DFT results

Compound & Space group & System & Functional & Result \\
\hline
RuLaK2O6 & Fm-3m & - & r²SCAN & volume 15.3 Å³ per atom \\
Cr4MnCaSe8 & F-43m & uniaxial strain ε = -1% along [111] & r²SCAN & net moment 1.21 μB per atom \\
AlGa2P2As & P-3m1 & - & PET-OMat-S (machine-learned potential) & bulk modulus 81 GPa \\
InNb2C & R-3m & - & r²SCAN & volume 15.9 Å³ per atom \\
TaMo5Rh2 & P-4m2 & - & MACE-MPA-0 (machine-learned potential) & shear modulus (Hill average) 76.81 GPa; Young's modulus (Hill average) 210.1 GPa; elastic constant C11 436.0 GPa; elastic constant C12 197.8 GPa; elastic constant C13 178.3 GPa; elastic constant C33 398.1 GPa \\
Sn2WZrSe3S5 & P1 & - & r²SCAN & computed band gap 0.00 eV \\
TlRb2AsO4 & Imm2 & - & r²SCAN & lowest optical phonon at the zone centre (negative if imaginary) 30.72 cm⁻¹; mean electronic relative permittivity 3.176; long-wavelength refractive index (mean over directions) 1.782 \\
PbTiF6 & Fm-3m & - & HSEsol & elastic constant C44 5.58 GPa; Poisson's ratio (Hill average) 0.354 \\